Simulation summary

HISS predicts that As on O's site in monoclinic ZrO2 (space group P21/c) (on the O site with 4 Zr neighbours at a mean 2.21 Å, net spin 1 μB at charge +4 and 0 μB at charge +3) (remark: it has rearranged away from the named sites; one charge is never the lowest (negative U); this method missed its lab check) has a (3+/4+) transition level above the valence band of 2.14 eV and a (3+/4+) transition level below the conduction band of 4.00 eV.
HISS gives a Ta-on-Al substitution in sapphire (Al2O3) (total magnetic moment 1 μB for q = -3 and 0 μB for q = -4, metastable configuration at q = -4) (remark: one charge is never the lowest (negative U); this method missed its lab check) a (4-/3-) transition level above the valence band of 8.89 eV and a (4-/3-) transition level below the conduction band of 0.55 eV.
HSE predicts that a vanadium-on-Si substitution in β-SiC (lowest formation energy configuration for each q) (remark: not checked against measurements) has an acceptor ionization energy (-/0) of 2.09 eV, a shift per unit pressure of the (0/-1) defect level measured from the valence band edge, E_T − E_V of 16 meV/GPa and a d[E_C − ε(0/-1)]/dP of -19 meV/GPa.
r²SCAN predicts that an interstitial W atom in monoclinic HfO2 (space group P21/c) (M_tot = 0 μ_B at q = +6, M_tot = 1 μ_B at q = +5) (remark: an unsure charge correction; this method missed its lab check) has a (5+/6+) transition level above the valence band of 0.36 eV and a (5+/6+) transition level below the conduction band of 4.23 eV.